Compound, Space group, Case, Theory, Remark, Result
MnP-type rhodium monogermanide, -, "structure optimized with r2SCAN, axes chosen so that c > a > b", r2SCAN, -, "specific Sharvin conductance, (001) plane 0.441 ×10¹⁵ S/m²; specific Sharvin conductance, (100) plane 0.312 ×10¹⁵ S/m²; specific Sharvin conductance, (010) plane 0.775 ×10¹⁵ S/m²; specific Sharvin conductance, (110) plane 0.690 ×10¹⁵ S/m²; specific Sharvin conductance, (101) plane 0.359 ×10¹⁵ S/m²; specific Sharvin conductance, (011) plane 0.715 ×10¹⁵ S/m²"
Ni2Ge, Pnma, "r2SCAN structure, axes b < a < c", r2SCAN, -, "specific Sharvin conductance, (001) plane 0.563 ×10¹⁵ S/m²; specific Sharvin conductance, (100) plane 0.642 ×10¹⁵ S/m²; specific Sharvin conductance, (010) plane 0.610 ×10¹⁵ S/m²; specific Sharvin conductance, (110) plane 0.639 ×10¹⁵ S/m²; specific Sharvin conductance, (101) plane 0.632 ×10¹⁵ S/m²; specific Sharvin conductance, (011) plane 0.604 ×10¹⁵ S/m²"
antiperovskite Sc3InC, Pm-3m, r2SCAN structure, HSE06, "its Fermi surface is small, so slight doping could change this greatly", "specific Sharvin conductance, (001) plane 0.0361 ×10¹⁵ S/m²; specific Sharvin conductance, (110) plane 0.0328 ×10¹⁵ S/m²; specific Sharvin conductance, (111) plane 0.0335 ×10¹⁵ S/m²"
A15 trimolybdenum silicide, -, structure optimized with r2SCAN, r2SCAN + spin-orbit coupling, -, "specific Sharvin conductance, (001) plane 0.799 ×10¹⁵ S/m²; specific Sharvin conductance, (110) plane 0.757 ×10¹⁵ S/m²; specific Sharvin conductance, (111) plane 0.756 ×10¹⁵ S/m²"